{"formula": "V3Be2Si", "sg": "Cmcm", "case": "(010) surface", "xc": "r2SCAN", "E_vac − E_F [eV]": 4.91}
{"formula": "FeCoP", "sg": "Pnma", "case": "(112) surface", "xc": "r2SCAN", "E_vac − E_F [eV]": 4.61}
{"formula": "hexagonal Zr2CdO (10-10) surface", "sg": "P63/mmc", "xc": "r2SCAN", "E_vac − E_F [eV]": 3.80}
{"formula": "monoclinic Hf2MoC3 (131) surface", "sg": "C2/m", "xc": "r2SCAN", "E_vac − E_F [eV]": 3.50}
{"formula": "tetragonal HfBi2 (001) surface", "sg": "I4/mmm", "xc": "r²SCAN+rVV10", "E_vac − E_F [eV]": 4.21}
{"formula": "NiPdSb2", "sg": "P-3m1", "case": "(10-10) surface, no spin", "xc": "r²SCAN+rVV10", "E_vac − E_F [eV]": 4.74}
{"formula": "Hf2RhPdSnAs", "sg": "R3m", "case": "(11-20) surface", "xc": "r2SCAN", "E_vac − E_F [eV]": 4.16}
{"formula": "Nb3Ag", "sg": "C2/m", "case": "(001) surface", "xc": "r2SCAN", "E_vac − E_F [eV]": 4.04}
{"formula": "C15 GdAl2 (100) surface", "xc": "r2SCAN", "E_vac − E_F [eV]": 3.24}
{"formula": "tetragonal BaNi2P4 (110) surface", "sg": "I4/mmm", "case": "treated as non-magnetic", "xc": "r2SCAN", "E_vac − E_F [eV]": 2.82}
{"formula": "Zr11N12", "sg": "P-3m1", "case": "(0001) surface", "xc": "r2SCAN", "E_vac − E_F [eV]": 5.65}
{"formula": "tetragonal TiGaAl2 (101) surface", "sg": "I4/mmm", "xc": "r2SCAN", "E_vac − E_F [eV]": 4.52}
{"formula": "tetragonal KSc2ThTe2 (001) surface", "sg": "P4/mmm", "xc": "r2SCAN", "E_vac − E_F [eV]": 2.10}
{"formula": "trigonal Zr2CTe2 (0001) surface", "sg": "P-3m1", "xc": "r2SCAN", "E_vac − E_F [eV]": 4.92}
{"formula": "tetragonal Ba5Ge3 (102) surface", "sg": "P4/ncc", "xc": "PBEsol", "E_vac − E_F [eV]": 2.41}
{"formula": "hexagonal CsSc2PaS4 (0001) surface", "sg": "P63/mmc", "xc": "r2SCAN", "E_vac − E_F [eV]": 1.87}
{"formula": "monoclinic Cs2NH2 (201) surface", "sg": "C2", "xc": "r²SCAN+rVV10", "E_vac − E_F [eV]": 1.89}
{"formula": "orthorhombic Pd6PtAu2Cd9 (010) surface", "sg": "Cmmm", "xc": "r2SCAN", "E_vac − E_F [eV]": 4.32}
{"formula": "tetragonal W2B (ditungsten boride)", "sg": "I4/mcm", "case": "(001) surface plane", "xc": "r2SCAN", "E_vac − E_F [eV]": 5.02}
{"formula": "hexagonal HfNi3 (20-21) surface", "sg": "P63/mmc", "case": "treated as non-magnetic", "xc": "r2SCAN", "E_vac − E_F [eV]": 4.45}
{"formula": "CaSc2O3F", "sg": "Cmcm", "case": "(023) surface", "xc": "PBEsol", "E_vac − E_F [eV]": 3.40}
{"formula": "orthorhombic Y3Ni2RhSb3 (100) surface", "sg": "Imm2", "case": "treated as non-magnetic", "xc": "PBEsol", "E_vac − E_F [eV]": 3.71}
{"formula": "AgCu2O4", "sg": "C2/m", "case": "(100) surface", "xc": "r2SCAN", "E_vac − E_F [eV]": 6.07}
{"formula": "hexagonal HfBe2 (11-22) surface", "sg": "P6/mmm", "xc": "r2SCAN", "E_vac − E_F [eV]": 3.96}